Q: What does hybrid DFT (HSE06) give for Mn<sub>2</sub>AcBa<sub>3</sub>O<sub>8</sub> [Amm2, No. 38]?
A: The sizes of the largest moments within atomic spheres (Mn) is 3.15 μB.

Task: estimate the DFT (r2SCAN) result for ZnCu<sub>5</sub>Mg<sub>2</sub> [P4/mmm, No. 123].
Answer: states at the Fermi level 0.28 per eV per atom